DFT results

Calculations on the neutral yttrium vacancy in Mg2YBiO6 (#146) (40-atom supercell) with DFT (r2SCAN) yield a net spin moment of the cell of 3 μB and a largest spin moment on one atom of 0.723 μB.
Calculations on a tin substitutional on indium (site 2 of 3) in BiIn3Se6 (#11) (substitution level 1/12) with r²SCAN+rVV10 (remark: doubtful) yield a net spin moment of the cell of 0.333 μB and a largest spin moment on one atom of 0.064 μB.
With DFT (r2SCAN), we obtain for a neutral astatine antisite on the tellurium site in Rb2TeAt6 (#87) (36-atom supercell) a net spin moment of the cell of 1 μB and a largest spin moment on one atom of 0.277 μB.
With DFT (r2SCAN), we obtain for a neutral F vacancy (site 2 of 6) in Ag3SbF12 (P-1) (32-atom cell) (remark: doubtful) a net spin moment of the cell of 1 μB.
With DFT (r2SCAN), we obtain for a silicon substitutional on lithium (4-fold site) in Li2O (lithia) (#62) (substitution level 1/32) a net spin moment of the cell of 1 μB and a largest spin moment on one atom of 0.088 μB.
With DFT (PBEsol), we obtain for Ga substituting for Mo in scheelite-type SrMoO4 (I41/a) (1 in 4) a net spin moment of the cell of 3 μB and a largest spin moment on one atom of 0.529 μB.
With BLYP, we obtain for an arsenic substitutional on sulfur in ordered MgS0.25Te0.75 (#25) (substitution level 1/4) a net spin moment of the cell of 0.997 μB and a largest spin moment on one atom of 0.292 μB.
With r²SCAN+D3(BJ)-ATM, we obtain for a phosphorus substitutional on oxygen (site 3 of 3) in Ca2Al2O5 (dicalcium aluminate) (#46) (substitution level 1/20) a net spin moment of the cell of 1 μB and a largest spin moment on one atom of 0.381 μB.
Calculations on a gallium substitutional on magnesium in Mg6TiO8 (#225) (with 16.7% gallium) with rSCAN yield a net spin moment of the cell of 0.984 μB and a largest spin moment on one atom of 0.789 μB.
With r²SCAN+D3(BJ), we obtain for a neutral Ge vacancy in MgGeP2O8 (C2/m) (48-atom cell) a net spin moment of the cell of 4 μB and a largest spin moment on one atom of 0.601 μB.
With PBEsol0, we obtain for a phosphorus substitutional on sulfur in ordered Mg0.25Cd0.5Hg0.25S (#121) (substitution level 1/16) (remark: doubtful) a net spin moment of the cell of 1 μB and a largest spin moment on one atom of 0.379 μB.
With LDA+U, we obtain for a ruthenium substitutional on scandium in scheelite-type scandium vanadate (#88) (substitution level 1/10) a net spin moment of the cell of 1 μB and a largest spin moment on one atom of 0.790 μB.
Calculations on a hafnium substitutional on niobium in Ca2LaNbO6 (#146) (substitution level 1/4) with rMS-RPBEl yield a net spin moment of the cell of 0.999 μB and a largest spin moment on one atom of 0.152 μB.
Calculations on a manganese substitutional on tin in Pd5SnSe (#123) (substitution level 1/4) with HSEsol yield a net spin moment of the cell of 6.499 μB and a largest spin moment on one atom of 4.562 μB.
With DFT (r2SCAN), we obtain for a potassium substitutional on strontium in Sr2CuSi2O7 (#113) (substitution level 1/8) a net spin moment of the cell of 5 μB and a largest spin moment on one atom of 0.813 μB.
With PBEsol+SOC, we obtain for Cr substituting for Ta in Ta2O5 (Pmmn) (25% Cr) a net spin moment of the cell of 1 μB, a largest spin moment on one atom of 0.971 μB and a largest orbital moment on one atom, in size of 0.014 μB.